DFT results

Within rVV10, a nanosheet of tetragonal MoCu₂Se₄ (space group No. 121) (number of layers: 4) is found to have an electron effective mass of 0.87 m_e.
Within optB88-vdW, monoclinic RhInF₆ (space group No. 12) (remark: doubtful) is found to have an electron effective mass of 2.01 m_e.
rhombohedral CaPS₃ (space group No. 148) was studied in rVV10, where its electron effective mass equals 0.92 m_e.
monoclinic GaAl₃Se₄TeS (space group No. 6) was studied in PBEsol, where its electron effective mass equals 0.38 m_e.
Within mBEEF, tetragonal CuYOSe (space group No. 129) is found to have an electron effective mass of 0.29 m_e.
Within HISS, monoclinic Ga₂In₂Se₃Te (space group No. 6) is found to have an electron effective mass of 0.15 m_e.
monoclinic K₂O₆ICl (space group No. 6) was studied in mBJ (remark: doubtful), where its electron effective mass equals 0.70 m_e.
Within mBEEF, trigonal Cd₃MgSTe₃ (space group No. 156) is found to have an electron effective mass of 0.14 m_e.
Within HISS+SOC, a nanosheet of monoclinic CuSe₂Cl (space group No. 14) (number of layers: 5) is found to have an electron effective mass of 0.99 m_e.
Within r2SCAN+D3(BJ)-ATM, monoclinic In₄ScN₅ (space group No. 8) is found to have an electron effective mass of 0.15 m_e.
Rb2Li2Zn2Te3S (space group C2) was studied in r2SCAN, where its electron effective mass equals 0.22 m_e.
Within r2SCAN, B4TeSe3S4 (space group P1) (remark: doubtful) is found to have an electron effective mass of 2.01 m_e.
Within BLYP+D3, BiSbSe3 (space group Cm) is found to have an electron effective mass of 0.16 m_e.
Within SCAN+rVV10, rhombohedral BiAg₃Rb₂CsSb (space group No. 160) is found to have an electron effective mass of 0.30 m_e.
Within r2SCAN, tetragonal Al₂Te₅ (space group No. 87) is found to have an electron effective mass of 0.44 m_e.
monoclinic MoScO₄F (space group No. 12) was studied in LDA (remark: doubtful), where its electron effective mass equals 1.61 m_e.